Simulation summary

When ordered In0.75Ga0.25 (Pm-3m) is calculated with HSE06, the calculated band gap E_g is 0.00 eV. When the (110) surface of MgNbOsGa (F-43m) (15.5 Å film) is calculated with MS1 (remark: doubtful: it includes the strain energy of another functional's geometry), the γ_surf is 2.05 J/m^2. When Co7Ni2 (P-31m) is calculated with PBEsol+DMFT, the highest long-lived on-site d-electron moment in the paramagnetic (PM) phase is 0.971 μ_B and the largest instantaneous d-shell magnetic moment is 1.659 μ_B. When Rh2MoO6 (P42/mnm) is calculated with PBEsol, the DOS within ~0.4 eV of E_F is 0.402 states/eV per atom. When delta-Pd2Al3 (11-20) (t_film = 6.3 Å) is calculated with HSE06 (remark: doubtful: the k-mesh, or the interpolation on it, may be too coarse), the DOS within ~0.2 eV of E_F is 0.386 states/eV per atom. We ran HSE06 on neutral Sn on the Pt site (SnPt) in ScPtNiSn (F-43m) (32 atoms/cell) and found that its DOS within ~0.4 eV of E_F is 0.343 states/eV per atom. When a (101)-oriented film of Sc3PdGa2 (parent-cubic {310} orientation, with a thickness of about 9 Å) is calculated with vdW-DF-cx, the DOS within ~0.2 eV of E_F is 0.771 states/eV per atom. When antiperovskite Yb3PbO is calculated with PBEsol (remark: doubtful: the average over energy may be far from the value at the Fermi level itself, and can even change the other way), the DOS within ~0.4 eV of E_F is 8.047 states/eV per atom.